amorphous SiO2 surface with an OH density of 4.1 nm⁻², reaction O-H* + SiH3(NiPr2) → O-SiH2(NiPr2)* + H2 (SiH3(NiPr2) = (diisopropylamino)silane), 1.45 nm² periodic slab model | HSE06-D3(BJ)//r2SCAN+rVV10 (remark: r2SCAN+rVV10 missed its lab check on barriers; one patch of a glass that a learned potential made; the slab has a lower form) | transition-state energy (relative to the separated reactants) 0.48 eV
bare ruthenium(0001), reaction Hf(NMe2)4 → C8H23HfN4* + H* (by C-H scission; Hf(NMe2)4 = tetrakis(dimethylamido)hafnium) at a full inhibitor layer of chlorotrimethylsilane (bound by SiMe3Cl → SiC3H8Cl* + ½ H2; 1.9 per nm²), 1.57 nm² periodic slab model | rev-vdW-DF2//r2SCAN+rVV10 (remark: not checked against measurements; an unconfirmed saddle; other bonds change too; the inhibitors move aside, over an unknown barrier) | transition-state energy (relative to the separated reactants) -1.37 eV | shift of the transition-state energy by the inhibitor (inhibited less uninhibited surface, each at its best site) 1.46 eV